Calculated properties

Sc2ZrN3 (space group Immm) / anisotropic Eliashberg theory in r²SCAN / r2SCAN superconducting critical temperature from the anisotropic Eliashberg equations with any spin–orbit coupling (SOC) correction applied 0.5 K
Sc3ZrN4 (space group Pm-3m), spin-orbit: if heavy / anisotropic Eliashberg theory in r²SCAN / r2SCAN superconducting critical temperature from the anisotropic Eliashberg equations with any spin–orbit coupling (SOC) correction applied 0.0 K
CrB-type SrSi / anisotropic Eliashberg theory in r²SCAN / r2SCAN superconducting critical temperature from the anisotropic Eliashberg equations with any spin–orbit coupling (SOC) correction applied 0.0 K
Nd3Mg4In4 (space group Immm) / anisotropic Eliashberg theory in r²SCAN / r2SCAN superconducting critical temperature from the anisotropic Eliashberg equations with any spin–orbit coupling (SOC) correction applied 0.0 K
In3Se2S2 (space group C2/m) / anisotropic Eliashberg theory in r²SCAN / r2SCAN superconducting critical temperature from the anisotropic Eliashberg equations with any spin–orbit coupling (SOC) correction applied 3.0 K
Sc3GeSe2 (space group Immm) / anisotropic Eliashberg theory in r²SCAN / r2SCAN superconducting critical temperature from the anisotropic Eliashberg equations with any spin–orbit coupling (SOC) correction applied 0.0 K
Sc4RuAl3 (space group Im-3m), spin-orbit: if heavy / anisotropic Eliashberg theory in r²SCAN / r2SCAN superconducting critical temperature from the anisotropic Eliashberg equations with any spin–orbit coupling (SOC) correction applied 12.4 K
Sc2MgO (space group P63/mmc), spin-orbit: if heavy / anisotropic Eliashberg theory in r²SCAN / r2SCAN superconducting critical temperature from the anisotropic Eliashberg equations with any spin–orbit coupling (SOC) correction applied 0.2 K
Nb6Mo5Ru (space group Immm) / anisotropic Eliashberg theory in r²SCAN / r2SCAN superconducting critical temperature from the anisotropic Eliashberg equations with any spin–orbit coupling (SOC) correction applied 0.0 K
Ca3PdSi3 (space group Cmcm) / anisotropic Eliashberg theory in r²SCAN / r2SCAN superconducting critical temperature from the anisotropic Eliashberg equations with any spin–orbit coupling (SOC) correction applied 0.8 K
YRhSi (space group Pnma) / anisotropic Eliashberg theory in r²SCAN / r2SCAN superconducting critical temperature from the anisotropic Eliashberg equations with any spin–orbit coupling (SOC) correction applied 0.3 K
ZrNbC2 (space group C2/m), spin-orbit: if heavy / anisotropic Eliashberg theory in r²SCAN / r2SCAN superconducting critical temperature from the anisotropic Eliashberg equations with any spin–orbit coupling (SOC) correction applied 5.8 K
Ca2Zn2Si3 (space group Cmcm) / anisotropic Eliashberg theory in r²SCAN / r2SCAN superconducting critical temperature from the anisotropic Eliashberg equations with any spin–orbit coupling (SOC) correction applied 0.6 K
Li3Sc5Se8 (space group R-3m) / anisotropic Eliashberg theory in r²SCAN / r2SCAN superconducting critical temperature from the anisotropic Eliashberg equations with any spin–orbit coupling (SOC) correction applied 0.0 K
Y8C3OS4 (space group R-3m) / anisotropic Eliashberg theory in r²SCAN / r2SCAN superconducting critical temperature from the anisotropic Eliashberg equations with any spin–orbit coupling (SOC) correction applied 0.0 K
Ba3ZnIn (space group Cmcm) / anisotropic Eliashberg theory in r²SCAN / r2SCAN superconducting critical temperature from the anisotropic Eliashberg equations with any spin–orbit coupling (SOC) correction applied 0.0 K
ScZrRu2 (space group Fm-3m) / anisotropic Eliashberg theory in r²SCAN / r2SCAN superconducting critical temperature from the anisotropic Eliashberg equations with any spin–orbit coupling (SOC) correction applied 0.0 K
LaCuGe2 (space group Cmcm) / anisotropic Eliashberg theory in r²SCAN / r2SCAN superconducting critical temperature from the anisotropic Eliashberg equations with any spin–orbit coupling (SOC) correction applied 0.3 K
Zr4Zn2O (space group C2/m) / anisotropic Eliashberg theory in r²SCAN / r2SCAN superconducting critical temperature from the anisotropic Eliashberg equations with any spin–orbit coupling (SOC) correction applied 6.6 K
Na2Pd6P (space group Fm-3m) / anisotropic Eliashberg theory in r²SCAN / r2SCAN superconducting critical temperature from the anisotropic Eliashberg equations with any spin–orbit coupling (SOC) correction applied 0.0 K
Y2GeSe (space group R-3m) / anisotropic Eliashberg theory in r²SCAN / r2SCAN superconducting critical temperature from the anisotropic Eliashberg equations with any spin–orbit coupling (SOC) correction applied 0.0 K
Ti6N5 (space group C2/m) / anisotropic Eliashberg theory in r²SCAN / r2SCAN superconducting critical temperature from the anisotropic Eliashberg equations with any spin–orbit coupling (SOC) correction applied 3.5 K
ZnSc6S4 (space group C2/m), spin-orbit: if heavy / anisotropic Eliashberg theory in r²SCAN / r2SCAN superconducting critical temperature from the anisotropic Eliashberg equations with any spin–orbit coupling (SOC) correction applied 0.0 K
Sc3MgC4 (space group Immm) / anisotropic Eliashberg theory in r²SCAN / r2SCAN superconducting critical temperature from the anisotropic Eliashberg equations with any spin–orbit coupling (SOC) correction applied 0.1 K